We ran r2SCAN meta-GGA on V3SiN (Cmcm) and found that its cell volume per atom is 11 Å³ per atom.